Calculations on a Zn atom (bonded to 4 O; 3.00 Å from the defect) at interstitial H (charge -1; as a hydroxyl; nearest metals Zn at 2.4 Å, Ga at 2.4 Å, In at 2.6 Å, In at 2.8 Å and Zn at 3.0 Å) in amorphous In-Ga-Zn oxide (In:Ga:Zn = 2:1:3) with LAK on r2SCAN geometries (remark: such values missed their lab check; a learned potential made the glass; metals trap two of the electrons, and in HSE06 such forms are almost never as stable as charge +1) yield a ⁶⁷Zn NQCC (C_Q) of -25.5 MHz.
Calculations on a Zn atom (bonded to 4 O; 2.75 Å from the defect) at an O vacancy (charge +2; the missing O was bonded to 1 In and 3 Zn; nearest metals Zn at 2.3 Å, In at 2.4 Å, Zn at 2.8 Å, Zn at 2.9 Å and Zn at 3.0 Å) in amorphous oxide of In and Zn in the atomic ratio 1:2 with HSE06 on r2SCAN geometries (remark: such values missed their lab check; a learned potential made the glass) yield a ⁶⁷Zn NQCC (C_Q) of 43.4 MHz.
With LAK on r2SCAN geometries, we obtain for a Zn atom (bonded to 4 O; to 5 O without the defect; 3.13 Å from the defect) at an O vacancy holding one H (charge +1; as H on metal; the missing O was bonded to 3 Ga; nearest metals Ga at 1.8 Å, Ga at 2.3 Å, Ga at 3.1 Å, Zn at 3.1 Å and Ga at 3.5 Å) in amorphous Ga-Zn oxide (Ga:Zn = 5:1) (remark: such values missed their lab check; a learned potential made the glass) a ⁶⁷Zn NQCC (C_Q) of 27.8 MHz.
Calculations on a Zn atom (bonded to 4 O; 3.63 Å from the defect) at an O vacancy holding one H (charge -1; as H on metal; the missing O was bonded to 4 Zn; nearest metals Zn at 1.6 Å, Zn at 1.7 Å, Zn at 1.7 Å, Zn at 2.2 Å and Zn at 3.5 Å) in amorphous Ga-Zn oxide (Ga:Zn = 1:5) with r2SCAN (remark: such values missed their lab check; a learned potential made the glass; metals trap two of the electrons, and in HSE06 such forms are almost never as stable as charge +1) yield a ⁶⁷Zn NQCC (C_Q) of 26.6 MHz and an electric-field-gradient (EFG) asymmetry η of 0.84.
With HSE06 on r2SCAN geometries, we obtain for a Zn atom (bonded to 4 O; 3.42 Å from the defect) at interstitial H (charge -1; as a hydroxyl; nearest metals Zn at 2.4 Å, Zn at 2.5 Å, Ga at 2.6 Å, Zn at 2.7 Å and Ga at 3.2 Å) in amorphous oxide of Ga and Zn in the atomic ratio 1:2 (remark: such values missed their lab check; a learned potential made the glass; the structure isn't a minimum in HSE06; metals trap two of the electrons, and in HSE06 such forms are almost never as stable as charge +1; includes a lasting rearrangement of the glass) a ⁶⁷Zn NQCC (C_Q) of 16.5 MHz.
With HSE06 on r2SCAN geometries, we obtain for a Zn atom (bonded to 4 O; 3.03 Å from the defect) at interstitial H (charge -1; as a hydroxyl; nearest metals Zn at 2.4 Å, Zn at 2.5 Å, Ga at 2.6 Å, Ga at 2.8 Å and Zn at 3.0 Å) in amorphous Ga-Zn oxide (Ga:Zn = 1:1) (remark: such values missed their lab check; a learned potential made the glass; metals trap two of the electrons; includes a lasting rearrangement of the glass) a ⁶⁷Zn NQCC (C_Q) of 28.5 MHz.
Calculations on a Zn atom (bonded to 4 O; 3.31 Å from the defect) at interstitial H (charge -1; as H on metal; nearest metals Zn at 1.7 Å, In at 1.9 Å, Zn at 2.2 Å, Zn at 3.3 Å and Zn at 3.3 Å) in amorphous InGaZnO_x (In/Ga/Zn molar ratio 5/1/6) with LAK on r2SCAN geometries (remark: such values missed their lab check; a learned potential made the glass; usually not the lowest form at this charge) yield a ⁶⁷Zn NQCC (C_Q) of 29.1 MHz.
With LAK on r2SCAN geometries, we obtain for a Zn atom (bonded to 4 O at 1.92 to 1.96 Å) in amorphous Ga-Zn oxide (Ga:Zn = 2:1) (defect-free, quenched sample 7) (remark: such values missed their lab check; a learned potential made the glass) a ⁶⁷Zn NQCC (C_Q) of 25.2 MHz.
With HSE06 on r2SCAN geometries, we obtain for a Zn atom (bonded to 5 O; 3.34 Å from the defect) at interstitial H (charge -1; as a hydroxyl; nearest metals Zn at 2.3 Å, Zn at 2.5 Å, In at 2.8 Å, Zn at 3.3 Å and In at 3.3 Å) in amorphous oxide of In and Zn in the atomic ratio 1:1 (remark: such values missed their lab check; a learned potential made the glass; it may ionize in a larger cell; metals trap two of the electrons, and in HSE06 such forms are almost never as stable as charge +1) a ⁶⁷Zn NQCC (C_Q) of 19.5 MHz.
With r2SCAN, we obtain for a Zn atom (bonded to 5 O; to 4 O without the defect; 2.52 Å from the defect) at interstitial H (charge -1; as a hydroxyl; nearest metals Zn at 2.5 Å, Zn at 2.6 Å, Zn at 2.7 Å, Zn at 2.7 Å and Zn at 2.8 Å) in amorphous oxide of In and Zn in the atomic ratio 1:3 (remark: such values missed their lab check; a learned potential made the glass; it may ionize in a larger cell; metals trap two of the electrons, and in HSE06 such forms are almost never as stable as charge +1; includes a lasting rearrangement of the glass) a ⁶⁷Zn NQCC (C_Q) of 25.4 MHz and an electric-field-gradient (EFG) asymmetry η of 0.82.
With HSE06 on r2SCAN geometries, we obtain for a Zn atom (neighbours O at 1.90, 1.94 and 2.07 Å; H at 1.74 Å; nearest metal Ga at 3.18 Å; 1.74 Å from the defect) at an O vacancy holding one H (charge +1; as H on metal; the missing O was bonded to 1 In, 1 Ga and 1 Zn; nearest metals Zn at 1.8 Å, In at 2.0 Å, Ga at 2.5 Å, Ga at 3.3 Å and In at 3.7 Å) in InGaZnO4 quenched into the amorphous state at 3 K ps⁻¹ (remark: such values missed their lab check; a learned potential made the glass; the sign means little, as η is near 1) a ⁶⁷Zn NQCC (C_Q) of -20.9 MHz and an electric-field-gradient (EFG) asymmetry η of 0.87.